DFT results

LAK on r2SCAN geometries gives an O atom (bonded to 3 In and 1 Ga; 3.50 Å from the defect) at interstitial H (charge -1; as a hydroxyl; nearest metals Ga at 2.5 Å, Zn at 2.5 Å, In at 2.6 Å, In at 2.6 Å and Zn at 3.3 Å) in amorphous InGaZnO4 (cooled at 3 K/ps) (remark: such values missed their lab check; a learned potential made the glass; it may ionize in a larger cell; metals trap two of the electrons, and in HSE06 such forms are almost never as stable as charge +1) a ¹⁷O quadrupolar coupling constant C_Q of -2.64 MHz.